| formula | symmetry | system | theory | calculated band gap [eV] | measured |
|---|---|---|---|---|---|
| In2S3 (indium sulfide) | P21/m, #11 | - | DD-r²SCANH | 2.3 | In2S3 (β, I41/amd): band gap = 2.0 eV (direct) |
| Li2PbF6 (lithium lead fluoride) | P321, #150 | - | GW (G0W0 from r²SCAN) | 6.8 | - |
| Al4NPAs2 | P-4m2, #115 | - | TASK | 1.5 | - |
| CaRuPb2O6 (calcium ruthenium lead oxide) | R-3, #148 | +4.5% uniaxial strain along [1-100], other dimensions held | PBEsol+DMFT | 0.0 | - |